Simulation summary

Formula  Symmetry  Functional  Result
tetragonal Ti₂Cu₂GeSiAs₂  P4̄m2  r2SCAN meta-GGA  unscreened plasma energy of the conduction electrons 3.01 eV; smallest eigenvalue of the unscreened plasma frequency tensor 1.97 eV; lowest plasmon energy 18.74 eV; αs (opaque sample) 47 %; visible transmittance T_vis at a film thickness of 10 nm 23 %; hyperbolic window width 0.00 eV
orthorhombic Y₃Cu₄Ga₄  Immm  r2SCAN meta-GGA  unscreened plasma energy of the conduction electrons 3.84 eV; smallest eigenvalue of the unscreened plasma frequency tensor 3.72 eV; lowest plasmon energy 14.05 eV; −Re(ε)/Im(ε) at a wavelength of 633 nm 0.26; αs (opaque sample) 42 %; visible transmittance T_vis at a film thickness of 10 nm 35 %